{"compound": "Ba2InTaO6", "space_group": "Fm-3m", "system": "O vacancy", "method": "r2SCAN with HSE06 band edges", "remark": "further charges may be stable", "emission width at 300 K (hole capture at charge +1) [eV]": 0.64}
{"compound": "Rh2Ti2SbAs", "space_group": "Pm, #6", "system": "point defect C_As, Wyckoff position 1a (0.25, 0, 0.24)", "method": "r2SCAN with HSE06 band edges", "remark": "further charges may be stable", "emission width at 300 K (electron capture at charge 0) [eV]": 0.34}
{"compound": "y-Y2Si2O7", "system": "point defect Al_Si, Wyckoff 2e, x = 0.15, y = 0.25, z = 0.57", "method": "r2SCAN with HSE06 band edges", "remark": "further charges may be stable", "emission width at 300 K (electron capture at charge 0) [eV]": 0.74}
{"compound": "chalcopyrite SnBeP2", "system": "point defect Cr_Sn", "method": "r2SCAN with HSE06 band edges", "remark": "further charges may be stable", "emission width at 300 K (hole capture at charge -1) [eV]": 0.25}
{"compound": "FeSbSe", "space_group": "P2_1/c, #14", "system": "point defect Cl_Se", "method": "r2SCAN with HSE06 band edges", "emission width at 300 K (hole capture at charge 0) [eV]": 0.22}
{"compound": "Al6NaRb2F21", "space_group": "C2, #5", "system": "point defect Ba_Rb", "method": "r2SCAN with HSE06 band edges", "remark": "further charges may be stable; By its imaginary polar vibration the perfect crystal would distort at 0 K, and these numbers are for the undistorted form", "emission width at 300 K (hole capture at charge 0) [eV]": 0.65}
{"compound": "3C-SiC", "system": "point defect Ru_Si", "method": "HSE06 hybrid DFT", "emission width at 300 K (electron capture at charge +1) [eV]": 0.36}
{"compound": "Sc2C3N6", "space_group": "R-3c, #167", "system": "point defect S_N", "method": "r2SCAN with HSE06 band edges", "emission width at 300 K (hole capture at charge -1) [eV]": 0.76}
{"compound": "GaInZnO4", "space_group": "R3m, #160", "system": "point defect Mn_Ga", "method": "r2SCAN with HSE06 band edges", "remark": "further charges may be stable; Its formation energy is below zero at every Fermi level, so either the crystal takes up this defect in bulk, or a competing phase that would limit it isn't listed", "emission width at 300 K (electron capture at charge +1) [eV]": 0.67}
{"compound": "β-NaFeO2-type InLiSe2", "system": "point defect N_Se, Wyckoff position 4a (0.08, 0.63, 0.38)", "method": "r2SCAN+rVV10 with HSE06 band edges", "emission width at 300 K (electron capture at charge 0) [eV]": 0.41}
{"compound": "Al3InAs4", "space_group": "P-43m, #215", "system": "point defect Si_Al", "method": "r2SCAN with HSE06 band edges", "remark": "further charges may be stable", "emission width at 300 K (hole capture at charge -1) [eV]": 0.59}
{"compound": "Zn4Se3S", "space_group": "R3m", "system": "Se on Zn's site, site 3a at 0 0 0", "method": "r2SCAN with HSE06 band edges", "remark": "further charges may be stable", "emission width at 300 K (hole capture at charge -2) [eV]": 0.45}